## wurtzite GaN, point defect P_Ga
DD-RSH-CAM results
distance from the P atom to its nearest neighbour, N (charge +2): 1.69 Å
displacement of the P atom from the lattice site (charge +2): 0.01 Å